Within RPBE on rescaled rev-vdW-DF2 geometries, I_Al in Al₃Sc(111) (Al/Sc-terminated, site depth 2.5 Å) (remark: the same calculation in rev-vdW-DF2 missed its lab check on pure metals; metastable, as the impurity lies over 1 eV lower away from the site) is found to have a substitution energy (I taken from gaseous HI minus ½ H2, Al returned to solid Al) of 2.19 eV and a segregation energy (from the like site 4.9 Å deep, negative if this site is favored) of -0.39 eV.
Cu in place of one Ni atom 4.4 Å below the Ni-terminated δ-Ni2Si(100) surface (axes b < a < c) was studied in rev-vdW-DF2 (remark: this method missed its lab check on pure metals; the clean slab may be magnetic), where its substitution energy (Cu taken from solid Cu, Ni returned to ferromagnetic solid Ni) equals 0.73 eV.
Within BEEF-vdW on rescaled rev-vdW-DF2 geometries, F in place of one Ru atom 2.1 Å below the Al/Ru-terminated RuAl(110) surface (F relaxes off the site) (remark: the same calculation in rev-vdW-DF2 missed its lab check on pure metals) is found to have a substitution energy (F taken from gaseous HF minus ½ H2, Ru returned to solid Ru) of 2.07 eV and a segregation energy (from the like site 4.2 Å deep, negative if this site is favored) of -0.52 eV.
Within r2SCAN+rVV10 on rescaled rev-vdW-DF2 geometries, Ti substituting for one Si atom at a depth of 3.1 Å in Si-terminated PtSi(011) (axis convention b < a < c) (remark: the same calculation in rev-vdW-DF2 missed its lab check on pure metals) is found to have a substitution energy (Ti taken from solid Ti, Si returned to solid Si) of -0.08 eV and a segregation energy (from the like site 5.1 Å deep, negative if this site is favored) of -0.30 eV.
Rh on Ti's site in amorphous Ti38B25N37 (mean over sites) was studied in PBEsol on r2SCAN geometries (remark: not checked against measurements; a learned potential made the glass), where its substitution energy (against bulk Rh and bulk Ti) equals 2.62 eV.
Within rev-vdW-DF2, F in place of one Ni atom in the top plane of the ferromagnetic Ni(111) surface (F moves off-site on relaxation) (remark: this method missed its lab check on pure metals) is found to have a substitution energy (F taken from gaseous HF minus ½ H2, Ni returned to ferromagnetic solid Ni) of 0.52 eV and a segregation energy (from the like site 4.0 Å deep, negative if this site is favored) of -2.51 eV.
Within BEEF-vdW on rescaled rev-vdW-DF2 geometries, substitutional Sn (Si site, 2.6 Å deep) in Si-terminated RhSi(011) (MnP prototype) (axis convention b < a < c) (remark: the same calculation in rev-vdW-DF2 missed its lab check on pure metals) is found to have a substitution energy (Sn taken from solid α-Sn, Si returned to solid Si) of 1.32 eV and a segregation energy (from the like site 4.2 Å deep, negative if this site is favored) of -0.31 eV.
the Ru_Mo defect 0.6 Å beneath the Si-terminated (110) surface of Mo₃Si was studied in r2SCAN+rVV10 on rescaled rev-vdW-DF2 geometries (remark: the same calculation in rev-vdW-DF2 missed its lab check on pure metals), where its substitution energy (Ru taken from solid Ru, Mo returned to solid Mo) equals 0.17 eV and its segregation energy (from the like site 4.1 Å deep, negative if this site is favored) equals -0.30 eV.
Within rev-vdW-DF2, Ti-doped Mo(100) (one substitutional dopant, site 1.4 Å below the surface) (remark: this method missed its lab check on pure metals) is found to have a substitution energy (Ti taken from solid Ti, Mo returned to solid Mo) of -0.56 eV and a segregation energy (from the like site 4.6 Å deep, negative if this site is favored) of 0.00 eV.
Within BEEF-vdW on rescaled rev-vdW-DF2 geometries, substitutional Cu at a lattice site 4.0 Å below the ferromagnetic Co(0001) surface (remark: the same calculation in rev-vdW-DF2 missed its lab check on pure metals) is found to have a substitution energy (Cu taken from solid Cu, Co returned to ferromagnetic solid Co) of 0.47 eV.
S in place of one Ta atom 1.2 Å below the Si-terminated TaSi2(10-12) surface (S relaxes off the site) was studied in rev-vdW-DF2 (remark: this method missed its lab check on pure metals; metastable, as the impurity lies lower away from the site), where its substitution energy (S taken from gaseous H2S minus H2, Ta returned to solid Ta) equals 1.24 eV and its segregation energy (from the like site 4.2 Å deep, negative if this site is favored) equals -2.53 eV.
N-doped Rh(100) (one substitutional dopant, site 1.8 Å below the surface) (N moves off-site on relaxation) was studied in RPBE on rescaled rev-vdW-DF2 geometries (remark: the same calculation in rev-vdW-DF2 missed its lab check on pure metals), where its substitution energy (N taken from gaseous NH3 minus 3/2 H2, Rh returned to solid Rh) equals 1.73 eV and its segregation energy (from the like site 3.7 Å deep, negative if this site is favored) equals -2.02 eV.
Cl substituting for one Al atom at a depth of 4.7 Å in Al-terminated θ-CuAl2(001) was studied in RPBE on rescaled rev-vdW-DF2 geometries (remark: the same calculation in rev-vdW-DF2 missed its lab check on pure metals), where its substitution energy (Cl taken from gaseous HCl minus ½ H2, Al returned to solid Al) equals 2.21 eV.
Within rev-vdW-DF2, one oxygen atom incorporated on the iridium sublattice of IrAl at 2.3 Å below the Al/Ir-terminated (110) face (O moves off-site on relaxation) (remark: this method missed its lab check on pure metals; metastable, as the impurity lies over 1 eV lower away from the site) is found to have a substitution energy (O taken from gaseous H2O minus H2, Ir returned to solid Ir) of 1.93 eV and a segregation energy (from the like site 4.4 Å deep, negative if this site is favored) of -0.30 eV.
Within BEEF-vdW on rescaled rev-vdW-DF2 geometries, one bromine atom incorporated on the silicon sublattice of CoSi at 3.0 Å below the Co/Si-terminated (100) face (remark: the same calculation in rev-vdW-DF2 missed its lab check on pure metals; the clean slab may be magnetic) is found to have a substitution energy (Br taken from gaseous HBr minus ½ H2, Si returned to solid Si) of 5.13 eV.
Within r2SCAN+rVV10 on rescaled rev-vdW-DF2 geometries, I_Co in CoSi₂(110) (Co/Si-terminated, site depth 3.8 Å) (remark: the same calculation in rev-vdW-DF2 missed its lab check on pure metals) is found to have a substitution energy (I taken from gaseous HI minus ½ H2, Co returned to ferromagnetic solid Co) of 5.16 eV.
Within BEEF-vdW on rescaled rev-vdW-DF2 geometries, Ge substituting for one Al atom at a depth of 4.0 Å in Al-terminated Al₃Ta(110) (remark: the same calculation in rev-vdW-DF2 missed its lab check on pure metals) is found to have a substitution energy (Ge taken from solid Ge, Al returned to solid Al) of 0.52 eV.
Within rev-vdW-DF2, Mg_Al in NiAl(110) (Al/Ni-terminated, site depth 2.1 Å) (remark: this method missed its lab check on pure metals) is found to have a substitution energy (Mg taken from solid Mg, Al returned to solid Al) of 0.98 eV and a segregation energy (from the like site 4.2 Å deep, negative if this site is favored) of 0.13 eV.
Rh in place of one Si atom 4.4 Å below the Si-terminated tetragonal MoSi2(112) surface was studied in BEEF-vdW on rescaled rev-vdW-DF2 geometries (remark: the same calculation in rev-vdW-DF2 missed its lab check on pure metals), where its substitution energy (Rh taken from solid Rh, Si returned to solid Si) equals 2.37 eV.
Within DFT (r2SCAN), In on Ta's site in amorphous Ta2N (mean over sites) (remark: not checked against measurements; a learned potential made the glass) is found to have a substitution energy (against bulk In and bulk Ta) of 2.20 eV.
Al-terminated γ-TiAl(110) with one Ti atom replaced by I at a depth of 1.3 Å (4-atom reference cell for Miller indices, I off its nominal site in the optimized geometry) was studied in RPBE on rescaled rev-vdW-DF2 geometries (remark: the same calculation in rev-vdW-DF2 missed its lab check on pure metals; metastable, as the impurity lies lower away from the site), where its substitution energy (I taken from gaseous HI minus ½ H2, Ti returned to solid Ti) equals 1.12 eV and its segregation energy (from the like site 4.2 Å deep, negative if this site is favored) equals -2.21 eV.
one Ge atom in Ru(0001) (substitutional site, top surface layer) was studied in BEEF-vdW on rescaled rev-vdW-DF2 geometries (remark: the same calculation in rev-vdW-DF2 missed its lab check on pure metals), where its substitution energy (Ge taken from solid Ge, Ru returned to solid Ru) equals -1.44 eV and its segregation energy (from the like site 4.2 Å deep, negative if this site is favored) equals -1.68 eV.
Cl substituting for one Ti atom at a depth of 4.7 Å in Si-terminated C54 TiSi₂(111) (cell edges a₀ < b₀ < c₀, Cl sits off the site in the optimized structure) was studied in BEEF-vdW on rescaled rev-vdW-DF2 geometries (remark: the same calculation in rev-vdW-DF2 missed its lab check on pure metals; the clean surface is partly reconstructed), where its substitution energy (Cl taken from gaseous HCl minus ½ H2, Ti returned to solid Ti) equals 6.04 eV.
Mg substituting for Ti in amorphous TiSi (site average) was studied in DFT (r2SCAN) (remark: not checked against measurements; a learned potential made the glass), where its substitution energy (against bulk Mg and bulk Ti) equals 1.34 eV.